First-principles data

Calculations on LaYLu2O6 in P-3m1 with PBE yield a total (electronic + ionic) dielectric constant of 24.4.